ScCr2B6 [Immm] was studied in DFT-r2SCAN, where its unsigned quadrupole coupling constant (QCC) of Cr equals 16.2 MHz and its position of the highest-frequency peak in the chromium NQR spectrum equals 8.25 MHz.
Cs2U2TiS6 [C2/m] was studied in r2SCAN+rVV10, where its unsigned quadrupole coupling constant (QCC) of Ti equals 19.5 MHz and its position of the highest-frequency peak in the titanium NQR spectrum equals 4.12 MHz.
Within r2SCAN+rVV10, Sr$_2$MnGaSe$_5$ [Cmc2$_1$] is found to have an unsigned quadrupole coupling constant (QCC) of Ga of 18.0 MHz and a position of the highest-frequency peak in the gallium NQR spectrum of 9.25 MHz.
Within r2SCAN+U, BaNpTcO$_6$ [P312] is found to have an unsigned quadrupole coupling constant (QCC) of Tc of 1.26 MHz, a position of the highest-frequency peak in the technetium NQR spectrum of 0.210 MHz, a V$_{zz}$ at the O nucleus of 3.90 ×10²¹ V/m², a quadrupole asymmetry parameter for oxygen of 0.94, an unsigned quadrupole coupling constant (QCC) of O of 2.41 MHz and a position of the highest-frequency peak in the oxygen NQR spectrum of 0.644 MHz.
Within DFT-r2SCAN, ordered Hf$_{0.5}$Zr$_{0.5}$Mn$_2$ [P6$_3$mc] is found to have an unsigned quadrupole coupling constant (QCC) of Zr of 7.97 MHz and a position of the highest-frequency peak in the zirconium NQR spectrum of 2.37 MHz.
MgGa [I4$_1$/a] was studied in DFT-r2SCAN, where its unsigned quadrupole coupling constant (QCC) of Ga equals 15.3 MHz and its position of the highest-frequency peak in the gallium NQR spectrum equals 8.71 MHz.
Within r2SCAN+U+rVV10, Rb$_2$HgMnBr$_6$ [C2/m] is found to have an unsigned quadrupole coupling constant (QCC) of Mn of 2.36 MHz and a position of the highest-frequency peak in the manganese NQR spectrum of 0.699 MHz.
LiLa2HO3 [Immm] was studied in DFT-r2SCAN, where its unsigned quadrupole coupling constant (QCC) of La equals 52.6 MHz, its position of the highest-frequency peak in the lanthanum NQR spectrum equals 10.3 MHz, its V$_{zz}$ at the H nucleus equals 0.20 ×10²¹ V/m², its quadrupole asymmetry parameter for hydrogen equals 0.16, its unsigned quadrupole coupling constant (QCC) of H equals 0.014 MHz and its position of the highest-frequency peak in the hydrogen NQR spectrum equals 0.011 MHz.
Within DFT-r2SCAN, InGa$_2$Sn$_4$ [Cmmm] is found to have an unsigned quadrupole coupling constant (QCC) of Ga of 12.6 MHz and a position of the highest-frequency peak in the gallium NQR spectrum of 6.56 MHz.
KNa$_3$RuO$_5$ [C2/m] was studied in DFT-r2SCAN, where its unsigned quadrupole coupling constant (QCC) of Ru equals 324 MHz and its position of the highest-frequency peak in the ruthenium NQR spectrum equals 97.0 MHz.
Within DFT-r2SCAN, Ca$_4$As$_2$S [I$\bar{4}$2d] is found to have an unsigned quadrupole coupling constant (QCC) of As of 36.9 MHz, a position of the highest-frequency peak in the arsenic NQR spectrum of 19.8 MHz, a V$_{zz}$ at the S nucleus of 2.15 ×10²¹ V/m², a quadrupole asymmetry parameter for sulfur of 0.00, an unsigned quadrupole coupling constant (QCC) of S of 3.60 MHz and a position of the highest-frequency peak in the sulfur NQR spectrum of 1.80 MHz.
Mg2ZnMoO6 [R3] was studied in DFT-r2SCAN, where its unsigned quadrupole coupling constant (QCC) of Mo equals 4.50 MHz and its position of the highest-frequency peak in the molybdenum NQR spectrum equals 1.35 MHz.
Within r2SCAN+U, CoTiF$_6$ [R$\bar{3}$] is found to have an unsigned quadrupole coupling constant (QCC) of Ti of 1.51 MHz, a position of the highest-frequency peak in the titanium NQR spectrum of 0.324 MHz, a V$_{zz}$ at the F nucleus of 8.73 ×10²¹ V/m² and a quadrupole asymmetry parameter for fluorine of 0.12.
Rb$_3$Ce$_3$ThSe$_8$ [R$\bar{3}$m] was studied in r2SCAN+rVV10, where its unsigned quadrupole coupling constant (QCC) of Th equals 944 MHz and its position of the highest-frequency peak in the thorium NQR spectrum equals 283 MHz.
HfCuGa$_5$ [P4/mmm] was studied in DFT-r2SCAN, where its unsigned quadrupole coupling constant (QCC) of Cu equals 7.29 MHz and its position of the highest-frequency peak in the copper NQR spectrum equals 3.65 MHz.
Within DFT-r2SCAN, NaClF$_2$ [R$\bar{3}$m] is found to have an unsigned quadrupole coupling constant (QCC) of Cl of 154 MHz, a position of the highest-frequency peak in the chlorine NQR spectrum of 77.1 MHz, a V$_{zz}$ at the F nucleus of 20.3 ×10²¹ V/m² and a quadrupole asymmetry parameter for fluorine of 0.00.